Calculated properties

We ran r²SCAN on the coincidence interface of Rh(111) with β-Si3N4(0001) (25:3 coincidence cell, rotation angle 30°, Si3N4 strained by 2% and 2%) (remark: an idealized interface) and found that its r_min(Rh–N) across the interface is 2.08 Å and its r_min(Rh–Si) across the interface is 2.26 Å.

We ran r²SCAN on the coincidence interface of Rh(111) with Ti-terminated TiN(111) (matched at 16:13 surface cells, rotated by 13.9°, TiN strained by -0.4% and -0.4%) (remark: an idealized interface) and found that its r_min(Rh–N) across the interface is 3.32 Å and its r_min(Rh–Ti) across the interface is 2.34 Å.